{"compound": "strontium oxide (SrO)", "space_group": "P4/nmm", "measured": "SrO (Fm-3m): bulk modulus 91 GPa", "method": "rev-vdW-DF2", "remark": "doubtful: the cell is unstable against strain in DFT", "incompressibility [GPa]": 43}